We ran r2SCAN+U on CaMnF4 (No. 140) and found that its average electron effective mass is 0.57 m0. We ran r2SCAN+rVV10 on HgBHS (R3m) and found that its abs(CQ) for H is 0.128 MHz, its maximum hydrogen nuclear quadrupole resonance (NQR) frequency is 0.096 MHz, its EFG Vzz (S) is -12.8 ×10²¹ V/m², its asymmetry parameter of the electric field gradient at S is 0.00, its abs(CQ) for S is 21.5 MHz and its maximum sulfur nuclear quadrupole resonance (NQR) frequency is 10.7 MHz. When ScRhSi2 (No. 62) is calculated with r2SCAN meta-GGA, the electron occupation of the 3d subshell per scandium atom is 2.0, the EF-referenced center of mass of the occupied Sc 3d partial DOS is -2.65 eV, the electron occupation of the 4d subshell per rhodium atom is 8.4, the EF-referenced center of mass of the occupied Rh 4d partial DOS is -3.53 eV, the electron occupation of the 3p subshell per silicon atom is 2.9 and the EF-referenced center of mass of the occupied Si 3p partial DOS is -4.21 eV. When CrNiPd3 (No. 15) is calculated with r2SCAN meta-GGA, the V/N is 14.0 Å3/atom. We ran r2SCAN+rVV10 on Cs4CdSb2 (R-3m) and found that its electron density-of-states effective mass is 0.28 m0, its effective conduction band density of states (300 K) is 3.8e+18 cm^-3, its ΔE to next CB is 0.86 eV, its hole effective mass is 1.6 m0, its effective hole mass for density of states calculations is 3.1 m0 and its valence-band effective DOS at 300 K is 1.4e+20 cm^-3. When MnAgZn (No. 129) is calculated with r2SCAN meta-GGA, the spectral width of the hyperbolic regime is 0.00 eV and the mean interband ε″ (800–2500 nm) is 48. When La2FeC2 (No. 12) is calculated with r2SCAN meta-GGA, the magnetic moment is 0.00 Bohr magnetons per atom. We ran r2SCAN+rVV10 on K2PbCdI6 (No. 146) and found that its V/N is 42.2 Å3/atom. We ran r2SCAN meta-GGA on La4Ag3In2 (No. 12) and found that its plasma energy is 1.96 eV, its rms electron group velocity at EF is 2.60 ×10⁵ m/s, its ρλ is 36.9 ×10⁻¹⁶ Ω m², its ωp,min is 1.76 eV, its Drude plasma energy (maximum over directions) is 2.16 eV and its resistivity–mean free path product along the best axis is 32.2 ×10⁻¹⁶ Ω m². We ran r2SCAN meta-GGA on Hf8C2N3 (No. 12) and found that its shortest Hf–N bond length is 2.20 Å and its shortest Hf–C bond length is 2.24 Å. We ran HSE06 hybrid DFT on Cs3H2I (No. 164) and found that its calculated Eg^dir is 3.64 eV, its calculated SOC-corrected band gap is 3.62 eV and its calculated spin-orbit-corrected direct band-gap energy is 3.62 eV. We ran r2SCAN meta-GGA on ordered Ta0.25Nb0.75Ru (No. 123) and found that its average net Bader charge per Ta atom is 1.31 e, its average net Bader charge per Nb atom is 1.10 e and its average net Bader charge per Ru atom is -1.15 e. We ran r2SCAN meta-GGA on CaEuH2Br2 (No. 99) and found that its shortest Ca–H bond length is 2.36 Å, its shortest Eu–H bond length is 2.42 Å, its shortest Ca–Br bond length is 3.08 Å and its shortest Eu–Br bond length is 3.10 Å. We ran r2SCAN meta-GGA on Ta5Mn4Co (No. 123) and found that its V/N is 14.2 Å3/atom. We ran r2SCAN meta-GGA on BaPt2Si2 (No. 15) and found that its DOS at the Fermi level is 0.31 per eV per atom. When La4YSe5 (No. 87) is calculated with r2SCAN+rVV10, the imaginary dielectric function ε2 (interband only) at 3 eV is 1.6 and the imaginary dielectric function ε2 (interband only) at 5 eV is 7.0. When ScW2Tc3 (No. 123) is calculated with r2SCAN meta-GGA, the real part of the dielectric function at 633 nm is 18 and the imaginary permittivity ε″ at 633 nm is 52. When Fe2Pt (No. 62) is calculated with r2SCAN meta-GGA, the resistivity–mean free path product along the worst axis is 14.7 ×10⁻¹⁶ Ω m² and the degree of transport spin polarisation is 67 %. We ran r2SCAN meta-GGA on D023 Cu3Zn (I4/mmm) and found that its average net Bader charge per Cu atom is -0.08 e and its average net Bader charge per Zn atom is 0.24 e. When CsRbGd2Te4 (No. 187) is calculated with r2SCAN+rVV10, the Curie–Weiss temperature is -8.5 K. When C10H18O4S2 (No. 14) is calculated with r2SCAN+rVV10 shifted to the HSE06 gap, the long-wavelength index of refraction is 1.64, the optical dielectric constant is 2.69, the index of refraction at 589 nm is 1.66, the Δn(λ → ∞) is 0.103, the Δn(589 nm) is 0.116 and the Abbe coefficient is 45. We ran r2SCAN meta-GGA on SrAg10Ga2 (No. 69) and found that its average net Bader charge per Sr atom is 1.43 e, its average net Bader charge per Ag atom is -0.17 e and its average net Bader charge per Ga atom is 0.12 e. We ran r2SCAN meta-GGA on Fe3Pt (No. 47) and found that its nearest-neighbour Fe–Fe distance is 2.52 Å and its shortest Fe–Pt bond length is 2.62 Å. When Ba2Pd7ZnP3 (No. 119) is calculated with r2SCAN meta-GGA, the enthalpy of formation is -0.75 eV/atom. When Zr6FeGe2 (No. 189) is calculated with r2SCAN meta-GGA, the G is 53.9 GPa, the Young's modulus is 139 GPa, the Poisson's ratio is 0.29, the ρ is 6.93 g/cm3, the bulk modulus B is 108 GPa and the universal anisotropic index is 1.1. We ran r2SCAN meta-GGA on TaIr2Zn (Pmmm) and found that its plasma energy is 6.00 eV, its rms electron group velocity at EF is 7.07 ×10⁵ m/s, its ρλ is 10.2 ×10⁻¹⁶ Ω m², its ωp,min is 3.08 eV, its Drude plasma energy (maximum over directions) is 7.20 eV and its resistivity–mean free path product along the best axis is 6.50 ×10⁻¹⁶ Ω m². When Fr3RbF4 (No. 65) is calculated with HSE06 hybrid DFT, the calculated Eg^dir is 6.35 eV, the calculated SOC-corrected band gap is 5.96 eV and the calculated spin-orbit-corrected direct band-gap energy is 6.08 eV. When FeCoB2 (No. 31) is calculated with r2SCAN meta-GGA, the imaginary dielectric function ε2 (interband only) at 3 eV is 12 and the imaginary dielectric function ε2 (interband only) at 5 eV is 11. We ran r2SCAN+rVV10 on Rb3LaY2S6 (C2/m) and found that its electron occupation of the 4p subshell per rubidium atom is 6.0, its centroid of the occupied Rb 4p PDOS (E_VBM = 0) is -9.97 eV, its electron occupation of the 5d subshell per lanthanum atom is 1.7, its electron occupation of the 4f subshell per lanthanum atom is 0.2, its centroid of the occupied La 4f PDOS (E_VBM = 0) is -0.73 eV and its electron occupation of the 4d subshell per yttrium atom is 1.7. We ran r2SCAN meta-GGA on BaSr3Zn2 (P4mm) and found that its V/N is 38.9 Å3/atom. When La4InGa2 (No. 166) is calculated with r2SCAN meta-GGA, the color coordinate L* is 79, the a* value is 1, the b* is -4 and the chroma (C*ab) is 4. We ran r2SCAN meta-GGA on Fe2Pd6Ag (No. 12) and found that its nearest-neighbour Fe–Fe distance is 2.53 Å, its shortest Fe–Pd bond length is 2.60 Å and its shortest Pd–Ag bond length is 2.78 Å.